Calculated properties

EV93 predicts that cubic FrCsTiCl6 [F-43m] has an average high-frequency dielectric constant of 2.955, a directionally averaged long-wavelength refractive index of 1.719 and a birefringence n∥ − n⊥ relative to the optic axis of 0.000.